First-principles data

crystal, system, functional, average bond length for the stretching mode [Å]
"hydroxylated α-cristobalite SiO₂(101) (single silanols, 4.9 OH/nm²)", "band of the antisymmetric C-H stretch of CH3 bonded to Si (6 modes per cell) at the reacting site before the step O-SiMe3* + AlMe2(OiPr) → O-AlMe(OiPr)* + SiMe4 (earlier: SiMe3(NMe2) binds at O-H and loses NMe2 as HNMe2), slab model with a cell area of 1.6 nm²", rev-vdW-DF2, 1.103